TiSiO4 (Cmmm, #65), (1 0 0) surface plane, 12.5 Å thick film by PBE -> valence band maximum below the vacuum level 7.56 eV
ordered Sc0.25Al0.75N (Cm, #8) by PET-OMat-S (machine-learned potential) -> mean atomic volume 11.6 Å³/atom
pyrochroite H2MnO2 (P-3m1, #164), sheet, 1-layer slab by LDA+U (remark: not the ground state) -> electron affinity χ 1.32 eV
Ge5C3 (P-43m, #215) by PBE -> mean atomic volume 15.0 Å³/atom